alpha-quartz silica, pair made of a Ge dopant on a Si site and a C dopant on an O site, charge 0, spin 1, about C1 symmetry, nucleus: O with 1 Si at 1.61 Å and 1 Ge at 1.74 Å, 2.96 Å from the atom with the most spin
functional: HSE06 hybrid DFT
smallest-magnitude principal value of the ¹⁷O hyperfine tensor: -5.13 MHz
¹⁷O A-tensor eigenvalue of intermediate magnitude: -5.76 MHz
¹⁷O A-tensor eigenvalue of largest magnitude: -13.3 MHz
core correction A_1c to the ¹⁷O Fermi-contact hyperfine coupling: 2.06 MHz

substitutional Sb at a site 3.1 Å below the W(100) surface
functional: BEEF-vdW on rescaled rev-vdW-DF2 geometries
remark: the same calculation in rev-vdW-DF2 missed its lab check on pure metals
E_subst for Sb replacing W, with μ(Sb) = E(SbH3, gas) − (3/2)E(H2, gas) and μ(W) = E(solid W) per atom: 0.73 eV
ΔE_seg (this site minus the equivalent site at 4.6 Å depth): -0.49 eV

wurtzite cadmium sulfide (P6_3mc, no. 186), La dopant on a Cd site
functional: r2SCAN+rVV10
Bader charge of the La atom in charge state +1: 1.93 e

one silicon atom on defect-free free-standing single-layer hexagonal BN
functional: RPBE-D3(0) on r2SCAN+rVV10 geometries
remark: barely checked against measurements
E_bind at the global-minimum site (free-atom reference, bound states positive): 0.66 eV

AlN(10-10) with all Al on-top sites singly occupied by NH2 and all N on-top sites by H, band of the wag of NH2 bonded to Al (one mode per cell) at the reacting site after the step N-H* + Hf(NMe2)4 → N-Hf(NMe2)3* + HNMe2, 0.9 nm² cell
functional: r2SCAN+rVV10
remark: noisy force constants; the product may have lower forms; less sure, as it couples to atoms that were held
wave number (harmonic): 646 1/cm
ω_harm (D in place of H): 478 1/cm

amorphous Si3N4 with 4.3 NH2 and 4.3 NH per 100 Å² of surface, bis(2,4-dimethylpentadienyl)ruthenium adsorbed on a full inhibitor layer of acetylacetone (enol) (bound by Hacac + NH2* → C5H7O2* + NH3; 3.4 per nm²), 1.16 nm² cell
functional: ωB97M-V//r2SCAN+rVV10
remark: not checked against measurements; one patch of a glass that a learned potential made; the slab has a lower form
molecular adsorption energy (negative if bound): -0.80 eV

an isolated pair of neutral Ne and Ba atoms, lowest electronic state found
functional: scalar-relativistic r2SCAN
ε_HOMO(R = 0.2 Å): -3.18 eV
ε_HOMO(R = 0.25 Å): -3.62 eV
ε_HOMO(R = 0.3 Å): -3.23 eV
ε_HOMO(R = 0.4 Å): -1.90 eV
ε_HOMO(R = 0.45 Å): -2.96 eV
ε_HOMO(R = 0.5 Å): -2.91 eV

amorphous In-Zn-O with In:Zn = 1:1, O atom (neighbours Zn at 2.02 Å (which has 3 O), Zn at 2.03 Å (5 O), In at 2.06 Å (5 O), In at 2.15 Å (5 O); 2.67 Å from the defect) at an O vacancy (charge 0; the missing O was bonded to 3 In and 1 Zn; nearest metals Zn at 1.8 Å, In at 2.0 Å, In at 2.5 Å, In at 2.7 Å and Zn at 2.8 Å), 1 eV broadening, energy scale calibrated to ZnO's measured peak
functional: r2SCAN with a full core hole
remark: not checked against measurements; a learned potential made the glass
absolute height of the 1st of 3 peaks in the oxygen K-edge absorption spectrum: 0.78 Mb
O K-edge XAS peak cross-section (peak 2 of 3): 0.81 Mb
σ_peak (O K-edge XAS, peak 3 of 3): 0.93 Mb

CoH(PF3)3(a) → Co(PF3)3(a) + H(a) on the Si-terminated (111) face of CoSi2
functional: RPBE//rev-vdW-DF2
forward barrier E_a,fwd, referenced to the adsorbed reactant: 0.34 eV

interstitial F at the coincidence interface of tetragonal MoSi2(110) with Ta-terminated WC-type TaN(0001), one solute atom per 0.71 nm², matched at 4:9 surface cells, rotated by 0.1°, TaN strained by 2.8% and 2.5%
functional: r2SCAN meta-GGA
remark: not checked against measurements; an idealized interface, with no sites tried inside the TaN; the host has moments that may be an artifact; the conductor would break within itself first
free-surface segregation energy (interstitial, bulk MoSi2 reference, solute on the TaN fracture face, negative = binding): -7.75 eV

ZnO (zinc oxide), pair made of an interstitial H atom and a vacancy on the Zn sublattice, charge +1, spin 1, about Cs symmetry, nucleus: Zn with 4 O at 1.94 to 2.01 Å, 2.01 Å from the atom with the most spin, mean of 2 alike, the higher in isotropic coupling's size of 2 such
functional: PBEsol on HSE06 geometries
remark: the isotropic part lacks core polarization
a_iso(⁶⁷Zn): -7.29 MHz
⁶⁷Zn dipolar hyperfine coupling T (A∥ = a_iso + 2T): -0.90 MHz

β-Ga2O3(100) slab in vacuum (6 cation layers, bulk space group C2/m), indexed on a 12.2 × 3.0 × 5.8 Å cell, at +2% biaxial strain, bare
functional: LDA on r2SCAN+rVV10 geometries
remark: not checked against measurements
surface formation energy (mean of both faces, relative to the equally strained crystal): 0.9 J/m²
energy relative to the bulk β (C2/m) phase without strain: 193.3 meV per cation
energy of the equally strained crystal that it was cut from relative to the bulk β (C2/m) phase without strain: 28.5 meV per cation
size of the vacuum-level shift from one face to the other: 0.00 eV

initially bare bixbyite In2O3(111), after adsorbing 20.3 H per nm², 1.78 nm² cell
functional: r2SCAN+rVV10
remark: a rebuilt layer, which a real surface needn't reach; electrons probably enter the slab's conduction band, so it's sensitive to the cell and method
pre-modification mean Bader charge, lifted surface O bonded to 2 added H: -1.25 e
⟨q_Bader⟩ after modification, lifted surface O bonded to 2 added H: -1.24 e

a vacancy of Hf in amorphous Hf41Si11N48, mean over sites
functional: PBEsol on r2SCAN geometries
remark: not checked against measurements; a learned potential made the glass; sites were chosen for an easy hop of the host's atom
barrier for a nearby hafnium atom to jump into the vacant site: 1.77 eV

clean Si(111)-2×2 with adatoms, band of the bend of SiH bonded to four Si (2 modes per cell) at the reacting site after the step BH3(g) → BH2* + H* (at an adatom and the nearest rest atom (bare Si and bare Si)), 1.5 nm² cell
functional: DFT (PBEsol)
remark: the product may have lower forms
ω_harm (intensity-weighted mean): 540 1/cm

OH-covered a-InGaZnO4 with 6.9 OH sites per nm², reaction O-H* + SiCl4 → O-SiCl3* + HCl (first ligand exchange), 1.16 nm² cell
functional: r2SCAN+rVV10
remark: one patch of a glass that a learned potential made; so low a frequency is only rough
TS imaginary frequency (lower bound): 149 1/cm

anatase (titanium dioxide), migration of the Co interstitial, path: the lowest for long-range travel, charge +3
functional: HSE06 hybrid DFT
remark: a rival form or path lies close; the supercell may bias an open shell's anisotropy; not checked against measurements
lowest principal value of the migration dipole tensor, P_saddle − ⟨P_ground⟩ with the ground state averaged over its orientations (positive when it dilates the lattice): -1.8 eV
middle principal value of the elastic dipole difference between the transition state and the orientational average of the ground state, positive for expansion: 1.4 eV
largest eigenvalue of ΔP_ij = P_ij(saddle) − ⟨P_ij(ground state)⟩ averaged over orientations (positive for lattice expansion): 5.0 eV

clean TiN(100) surface, reaction [CH3O]* + Hf(NMe2)4 → NMe2* + [CH3O]Hf(NMe2)3 (Hf(NMe2)4 = tetrakis(dimethylamido)hafnium) at a full inhibitor layer of trimethoxy(propyl)silane (bound by Si(nPr)(OMe)3 → SiC5H13O2* + CH3O*; 1.7 per nm²), less one molecule per cell,, 1.78 nm² cell
functional: r2SCAN+rVV10
remark: not checked against measurements; in the adsorbed product the ligand only bridges to the surface
final-state energy with products adsorbed, relative to reactants at infinite separation: -1.32 eV

dissociation of adsorbed MoOBr2 into adsorbed MoOBr and Br on Mo/N-terminated β-Mo2N(001)
functional: rev-vdW-DF2
remark: this method puts whole depositions too far uphill
ΔE_rxn (species adsorbed separately): -0.97 eV

N-doped amorphous In-Ga-O (one N_O, In:Ga = 1:2), at an O site originally bonded to Ga at 1.90 Å, Ga at 1.90 Å, Ga at 1.97 Å, In at 2.54 Å
functional: HSE06 (relaxed in HSE06)
remark: a learned potential made the glass; not checked against measurements, and a related check on crystals missed; one site in one model
reaction energy E_r for occupying the vacant O site from ½N2 (charge state going from 0 to -1, electron chemical potential at the CBM, negative if downhill): -1.70 eV
reaction energy E_r for occupying the vacant O site from ½N2 (charge state going from +2 to -1, electron chemical potential at the CBM, negative if downhill): -1.77 eV

LaSi2 (lanthanum disilicide) (I4_1/amd, no. 141), off-center Cl on the Si site
functional: RPBE
remark: not checked against measurements
formation energy above that of the most favorable Cl site, at the La-rich extreme where the formation energy of a native defect falls to zero: 0.00 eV
formation energy above that of the most favorable Cl site, at the Si-rich extreme where the formation energy of a native defect falls to zero: 1.09 eV
E_f − E_f,min for Cl sites at mid-range chemical potentials: 0.00 eV

amorphous In-Zn oxide (In:Zn = 1:3), Zn atom (bonded to 4 O; 2.42 Å from the defect) at interstitial H (charge +1; as a hydroxyl; nearest metals Zn at 2.3 Å, Zn at 2.4 Å, Zn at 2.4 Å, Zn at 2.6 Å and Zn at 2.6 Å)
functional: r2SCAN meta-GGA
remark: such values missed their lab check; a learned potential made the glass; the sign means little, as η is near 1
QCC C_Q for Zn-67: 15.1 MHz
asymmetry parameter of the nuclear quadrupole interaction: 0.95

an extra Cu atom in amorphous W2C, relaxed from the largest voids, mean over sites
functional: RPBE on r2SCAN geometries
remark: not checked against measurements; a learned potential made the glass; the glass settled further at some sites
solution energy referenced to bulk Cu: 0.90 eV

second intermediate in the aqueous cleavage of the Si-Ge bond of Si(GeH3)(OH)2-GeH3 (a cluster model of SiGe) by HF with HCl, 3 further explicit waters, etchant at 1 mol/L, its parts already together, associative path; at this point: with the bond broken and a new group on the center
functional: B3LYP-D4/C-PCM
Si–Ge distance to the leaving group: 4.208 Å
new-bond length d(Si–F): 1.622 Å
angle between the newly formed bond and the leaving-group bond: 79 degrees